InSc3O6 [R3, no. 146] by DFT-PBEsol => bulk modulus K 181 GPa
NaCu4Sb2(11-20) surface [R-3m, no. 166], 10.7 Å thick layer by DFT-PBE => average nearest-neighbor distance 2.635 Å, slab thickness between the outermost nuclei 9.305 Å, smallest interatomic separation 2.474 Å